First-principles data

| formula | case | functional | remark | result |
|---|---|---|---|---|
| clean (111) surface of copper | reaction Hf(OtBu)4 → Hf(OtBu)3* + OtBu* (Hf(OtBu)4 = tetrakis(tert-butoxo)hafnium) at a full inhibitor layer of acetylacetone (enol) (bound by Hacac → C5H7O2* + ½ H2; 2.7 per nm²), less one molecule per cell,, A = 1.48 nm², P = 10 Pa | transition-state theory on optB88-vdW//r2SCAN+rVV10 | not checked against measurements; a product has no bond to the surface, and might desorb; an unconfirmed saddle; includes a rearrangement of the surface; the inhibitors move aside, over an unknown barrier; with estimated vibrations | log10 of the reverse rate constant in s⁻¹ (250 °C) -3.1 |
| bare (100) face of TiN | reaction MoO2Cl2 → MoO2Cl* + Cl* at a full inhibitor layer of butanal (bound by butanal → C4H7O* + ½ H2; 5.6 per nm²), A = 1.78 nm², P = 10 Pa | transition-state theory on optB88-vdW//r2SCAN+rVV10 | not checked against measurements; from a constrained structure, not a true saddle; the top may be a constrained point on the way into the layer; with estimated vibrations | log10 of the reverse rate constant in s⁻¹ (400 °C) 4.7 |
| bare W(110) | reaction Mo(NtBu)2(NMe2)2 → Mo(NtBu)2(NMe2)* + NMe2* (Mo(NtBu)2(NMe2)2 = bis(tert-butylimido)bis(dimethylamido)molybdenum) at a full inhibitor layer of 3-hexyne (bound by hexyne → C6H9* + ½ H2; 3.4 per nm²), 1.48 nm² cell, gas at 10 Pa | transition-state theory on rev-vdW-DF2//r2SCAN+rVV10 | not checked against measurements; a higher saddle may lie on the way; a product has no bond to the surface, and might desorb; with estimated vibrations | log10 of the reverse rate constant in s⁻¹ (250 °C) 5.2 |
| amorphous Si2N2O with 1.7 NH2, 3.4 OH and 3.4 NH per nm² | reaction O-H* + MoF6 → O-MoF5* + HF, 1.18 nm² cell, gas at 10 Pa | transition-state theory on rev-vdW-DF2//r2SCAN+rVV10 | this method missed its lab check on sticking probabilities; its edge-sharing tetrahedra may be unusually reactive; one patch of a glass that a learned potential made; the slab has a lower form | log10 of the reverse rate constant in s⁻¹ (250 °C) 3.8; log10 of the reaction probability per collision (250 °C) -3.3 |
| amorphous SiO2 with 4.1 OH per nm² | reaction O-H* + Ru(acac)2(CO)2 → O-Ru(acac)(CO)2* + Hacac (Ru(acac)2(CO)2 = bis(acetylacetonato)dicarbonylruthenium) at a full inhibitor layer of (dimethylamino)trimethylsilane (bound by SiMe3(NMe2) + H* → SiC3H9* + C2H7N; 2.8 per nm²), less one molecule per cell,, 1.45 nm² cell, gas at 10 Pa | transition-state theory on r2SCAN+rVV10 | not checked against measurements; from a constrained structure, not a true saddle; one patch of a glass that a learned potential made; the slab has a lower form; the top may be a constrained point on the way into the layer; with estimated vibrations | log10 of the reverse rate constant in s⁻¹ (250 °C) 5.4; log10 of the reaction probability per collision (250 °C) -15.8 |
| clean (0001) surface of ruthenium | reaction CH3S* → CH3* + S* at a full inhibitor layer of methanethiol (bound by MeSH → CH3S* + ½ H2; 6.3 per nm²), surface cell area 1.57 nm² | transition-state theory on r2SCAN+rVV10 | this method missed its lab check on layers' densities and losses; the products may lie far above their lowest places | log10 of the reverse rate constant in s⁻¹ (250 °C) 6.7 |
| amorphous Ta2O5 with 4.7 OH per nm² | reaction [C2H5O]* + HfCl4 → Cl* + [C2H5O]HfCl3 at a full inhibitor layer of ethanol (bound by EtOH + OH* → C2H5O* + H2O; 4.7 per nm²), 1.27 nm² cell, gas at 10 Pa | transition-state theory on ωB97M-V//r2SCAN+rVV10 | not checked against measurements; from a constrained structure, not a true saddle; in the adsorbed product the ligand only bridges to the surface; one patch of a glass that a learned potential made; the products lie above the transition state; the slab has a lower form; the top may be a constrained point on the way into the layer; with estimated vibrations | log10 of the reverse rate constant in s⁻¹ (250 °C) 2.9 |
| amorphous Si$_{3}$N$_{4}$ film surface with NH$_{2}$ and NH site densities of 4.3 and 4.3 nm⁻², respectively | reaction Co(CO)3(NO) → Co(CO)2(NO)* + CO, A = 1.16 nm², P = 10 Pa | transition-state theory on rev-vdW-DF2//r2SCAN+rVV10 | this method missed its lab check on sticking probabilities; its edge-sharing tetrahedra may be unusually reactive; one patch of a glass that a learned potential made; the slab has a lower form | log10 of the reverse rate constant in s⁻¹ (250 °C) 7.3; log10 of the reaction probability per collision (250 °C) -10.8 |